Computed values

ScBi2InO6 (R3) was studied in HSEsol, where its calculated band gap equals 4.01 eV. Mg3Cu3In (R-3m, #166) was studied in WC, where its calculated band gap equals 0.00 eV. Within DFT-r2SCAN, CsRbOsO2F4 (Cm, #8) (+3% biaxial strain parallel to (001)) (remark: without LO-TO splitting) is found to have a highest zone-center phonon of 949 cm-1. Ca3InO (Pm-3m, #221) was studied in DFT (LDA), where its volume equals 21.6 Å³/atom. ordered Sr0.75Ba0.25S (P4/mmm, #123) was studied in DFT-PBEsol, where its lowest optical phonon at the zone centre (negative if imaginary) equals 52.92 cm⁻¹, its mean electronic relative permittivity equals 4.897, its long-wavelength refractive index (mean over directions) equals 2.213 and its birefringence (extraordinary less ordinary index) equals -0.002. La2PtGe3 (Pmm2, #25) was studied in MGGAC, where its density of states within about 0.4 eV of the Fermi level equals 0.412 states/eV per atom. ordered Al0.25Sc0.25In0.5N (Cmmm, #65) was studied in r2SCAN+D3(BJ)-ATM+SOC, where its formation energy equals -0.77 eV/atom. HfCu (P4/nmm, #129) was studied in HISS, where its density of states within about 0.2 eV of the Fermi level equals 0.413 states/eV per atom, its mean Fermi velocity equals 5.266 10⁵ m/s, its shear modulus (Hill average) equals 63.89 GPa, its Young's modulus (Hill average) equals 164.7 GPa, its elastic constant C11 equals 201.4 GPa and its elastic constant C12 equals 81.17 GPa.